silicon monotelluride (SiTe) (space group R-3m), substitutional nickel impurity at the silicon site (NiSi), 1 in 14 by SevenNet-l3i5 (machine-learned potential) (remark: doubtful: it includes the strain energy of another functional's geometry) => substitution energy -1.4 eV
SnGe9 (space group I-4m2), Bi substituting for Sn, 1 in 5 by BLYP (remark: doubtful: it includes the strain energy of another functional's geometry) => substitution energy 0.5 eV
Te2Se (space group R3m), substitutional bismuth impurity at the selenium site (BiSe), 1 in 16 by r²SCAN+D3(BJ) => substitution energy 0.7 eV
Nb3Te4 (space group P63/m), substitutional molybdenum impurity at the niobium site (MoNb), 1 in 12 by PBEsol => substitution energy 0.8 eV
TiSnTe4 (space group I-4), substitutional selenium impurity at the tellurium site (SeTe), 1 in 32 by r2SCAN => substitution energy -0.5 eV
Ga5AlAs2Sb4 (space group Pm), substitutional tin impurity at the aluminum site (SnAl), 1 in 4 by PBEsol (remark: doubtful) => substitution energy 0.6 eV
Ta6W5Al (space group C2/m), substitutional rhenium impurity at the tungsten site (ReW) (site 3 of 3), 1 in 10 by r2SCAN => substitution energy -0.9 eV
HfRuGe (space group Cc), substitutional arsenic impurity at the germanium site (AsGe) (next to 3 Hf and 6 Ru), 1 in 12 by r2SCAN => substitution energy -0.1 eV
ScSCl (space group Pmmn), substitutional zirconium impurity at the scandium site (ZrSc), 1 in 8 by HSE06+D3(BJ) (remark: doubtful: it includes the strain energy of another functional's geometry) => substitution energy 1.8 eV
Zr7P4 (space group P-1), substitutional arsenic impurity at the phosphorus site (AsP) (site 4 of 4), 1 in 16 by HSE06 => substitution energy 0.4 eV
tetragonal cesium superoxide, substitutional potassium impurity at the cesium site (KCs), 1 in 8 by r2SCAN => substitution energy 0.2 eV
ZrPt2Ag (space group I4/mmm), substitutional copper impurity at the platinum site (CuPt), 1 in 16 by PET-OMAD-S (machine-learned potential) => substitution energy 1.4 eV